First-principles data

| Crystal | Case | Functional | Remark | Result |
|---|---|---|---|---|
| aqueous-phase Si–O bond cleavage by H2O, aided by H₃PO₄, in the SiO_xN_y model cluster Si(OSiH₃)₂(NH₂)-OSiH₃ | 3 extra explicit H2O, [etchant] = 1 M, associative pathway | ωB97M-V/SMD//B3LYP-D4 | this method missed its lab check; the change with temperature is unreliable | Gibbs free energy of activation ΔG‡ at 80 °C for the greatest climb from the reactants or any previously reached minimum 42.5 kJ mol⁻¹; log10 of the pseudo-first-order Eyring rate constant per bond in s⁻¹ at 80 °C and 1 mol/L etchant 6.6; Gibbs free energy of activation ΔG‡ at 160 °C for the greatest climb from the reactants or any previously reached minimum 59.8 kJ mol⁻¹; log10 of the pseudo-first-order Eyring rate constant per bond in s⁻¹ at 160 °C and 1 mol/L etchant 5.7 |
| aqueous cleavage of the Ti-N bond of Ti(OH)3-NH2 (a cluster model of the oxidised surface of a nitride of Ti) by HO2⁻ (keeping its O-O bond) | 3 extra explicit H2O, [etchant] = 1 M, incoming ligand coordinates to the metal first | ωB97M-V/SMD//B3LYP-D4 | this method missed its lab check; the change with temperature is unreliable; the metal has fewer neighbors than in many solids, so may react far more easily than its film; the metal may hold too few waters; ωB97M-V's barriers on metals are below measured ones | Gibbs free energy of activation ΔG‡ at 80 °C for the greatest climb from the reactants or any previously reached minimum 45.9 kJ mol⁻¹; log10 of the pseudo-first-order Eyring rate constant per bond in s⁻¹ at 80 °C and 1 mol/L etchant 6.1 |
| breaking of the germanium-germanium bond in GeF₃-GeH₃ (a molecular model of germanium) by liquid water | associative reaction in pure water with 3 more waters included explicitly | ωB97M-V/SMD//B3LYP-D4 | this method missed its lab check; the change with temperature is unreliable; ωB97M-V's barriers for Ge and SiGe are far above those from measured etch rates | Gibbs free energy of activation ΔG‡ at 80 °C for the greatest climb from the reactants or any previously reached minimum 200.0 kJ mol⁻¹; common logarithm of the transition-state theory (TST) rate per bond per second in pure water at 80 °C -16.7; Gibbs free energy of activation ΔG‡ at 160 °C for the greatest climb from the reactants or any previously reached minimum 215.3 kJ mol⁻¹; common logarithm of the transition-state theory (TST) rate per bond per second in pure water at 160 °C -13.0 |
| aqueous cleavage of the B-O bond of [B(OH)3-OSiH3]⁻ (a cluster model of borosilicate glass) by HF with H3O⁺ | 3 further explicit waters, etchant at 1 mol/L, its parts already together, dissociative path | ωB97M-V/SMD//B3LYP-D4 | this method missed its lab check; the change with temperature is unreliable | Gibbs free energy of activation ΔG‡ at 80 °C for the greatest climb from the reactants or any previously reached minimum 31.2 kJ mol⁻¹; lg(k/s⁻¹) per bond from Eyring theory at 80 °C and c(preassociated etchant) = 1 mol/L 8.3 |
| oxidation of the Ge–H bond in Ge(OH)₃-H by H₂O₂ in aqueous solution | multistep oxidation in 1 M etchant with 3 extra explicit solvent waters | ωB97M-V/SMD//B3LYP-D4 | this method missed its lab check; the change with temperature is unreliable; probably too high, as this functional overestimates saddles with a long O-O bond; ωB97M-V's barriers for Ge and SiGe are far above those from measured etch rates | Gibbs free energy of activation ΔG‡ at 80 °C for the greatest climb from the reactants or any previously reached minimum 151.0 kJ mol⁻¹; log10 of the pseudo-first-order Eyring rate constant per bond in s⁻¹ at 80 °C and 1 mol/L etchant -9.5 |
| water attack on cluster-modeled GeO₂ (Ge(OH)F₂-OGe(OH)₃) with Ge-O bond rupture in aqueous solution | associative reaction in pure water with 3 more waters included explicitly | ωB97M-V/SMD//B3LYP-D4 | this method missed its lab check; the change with temperature is unreliable | free energy of activation ΔG_act (80 °C, max. rise from reactants or any prior minimum, even off-path) 22.0 kJ mol⁻¹; common logarithm of the transition-state theory (TST) rate per bond per second in pure water at 80 °C 9.6; free energy of activation ΔG_act (160 °C, max. rise from reactants or any prior minimum, even off-path) 37.4 kJ mol⁻¹; common logarithm of the transition-state theory (TST) rate per bond per second in pure water at 160 °C 8.4 |
| aqueous cleavage of the Zn-O bond of Zn(OH)(H2O)2-OGa(OH)2(H2O) (a cluster model of an oxide of In, Ga, Zn or Sn, such as IGZO or ITO) by HF with H3O⁺ | reactants plus 3 explicit H2O, preformed etchant complex conc. 1 M, incoming group attaches to the metal first | ωB97M-V/SMD//B3LYP-D4 | this method missed its lab check; the change with temperature is unreliable; the metal has fewer neighbors than in many solids, so may react far more easily than its film; the metal may hold too few waters; ωB97M-V's barriers on metals are below measured ones; forms with a further bridge, which can be much lower, were left out | Gibbs free energy of activation ΔG‡ at 80 °C for the greatest climb from the reactants or any previously reached minimum 28.1 kJ mol⁻¹; lg(k/s⁻¹) per bond from Eyring theory at 80 °C and c(preassociated etchant) = 1 mol/L 8.7 |
| Si–H bond-breaking reaction of the model silicon cluster SiH(SiH₃)₂-H with OH⁻ in water | 4 extra explicit H2O, [etchant] = 1 M, associative pathway | ωB97M-V/SMD//B3LYP-D4 | this method missed its lab check; the change with temperature is unreliable | Gibbs free energy of activation ΔG‡ at 80 °C for the greatest climb from the reactants or any previously reached minimum 79.4 kJ mol⁻¹; log10 of the pseudo-first-order Eyring rate constant per bond in s⁻¹ at 80 °C and 1 mol/L etchant 1.1 |
| the aqueous cleavage of the In-As bond of InCl2(H2O)-AsH2 (a cluster model of InAs) by OH⁻ | 3 further explicit waters, etchant at 1 mol/L, hydrolysis | ωB97M-V/SMD//B3LYP-D4 | this method missed its lab check; the change with temperature is unreliable; the metal has fewer neighbors than in many solids, so may react far more easily than its film; the metal may hold too few waters; ωB97M-V's barriers on metals are below measured ones | Gibbs free energy of activation ΔG‡ at 80 °C for the greatest climb from the reactants or any previously reached minimum 115.8 kJ mol⁻¹; log10 of the pseudo-first-order Eyring rate constant per bond in s⁻¹ at 80 °C and 1 mol/L etchant -4.3 |
| aqueous cleavage of the Si-Cl bond of Si(OSiH3)(OH)2-Cl (a cluster model of SiO2 with leftover Cl) by F⁻ | 3 extra explicit H2O, [etchant] = 1 M, associative pathway | ωB97M-V/SMD//B3LYP-D4 | this method missed its lab check; the change with temperature is unreliable | Gibbs free energy of activation ΔG‡ at 80 °C for the greatest climb from the reactants or any previously reached minimum 35.0 kJ mol⁻¹; log10 of the pseudo-first-order Eyring rate constant per bond in s⁻¹ at 80 °C and 1 mol/L etchant 7.7 |
| the aqueous cleavage of the Si-C bond of Si(OSiH3)3-CH3 (a cluster model of a low-k organosilicate) by F⁻ with NH4⁺ | 3 further explicit waters, etchant at 1 mol/L, its parts already together, direct path with no adduct | ωB97M-V/SMD//B3LYP-D4 | this method missed its lab check; the change with temperature is unreliable | Gibbs free energy of activation ΔG‡ at 80 °C for the greatest climb from the reactants or any previously reached minimum 189.1 kJ mol⁻¹; lg(k/s⁻¹) per bond from Eyring theory at 80 °C and c(preassociated etchant) = 1 mol/L -15.1 |
| aqueous Ge–Si oxidation reaction between H₂O₂ and the Ge(SiH₃)(OH)₂–SiH₃ molecular cluster model of SiGe | no further explicit waters, etchant at 1 mol/L, one-step oxidation | ωB97M-V/SMD//B3LYP-D4 | this method missed its lab check; the change with temperature is unreliable; B3LYP-D4 and ωB97M-V disagree, so the saddle may be misplaced; a lower path may exist; probably too high, as this functional overestimates saddles with a long O-O bond; ωB97M-V's barriers for Ge and SiGe are far above those from measured etch rates | Gibbs free energy of activation ΔG‡ at 80 °C for the greatest climb from the reactants or any previously reached minimum 166.7 kJ mol⁻¹; log10 of the pseudo-first-order Eyring rate constant per bond in s⁻¹ at 80 °C and 1 mol/L etchant -11.8 |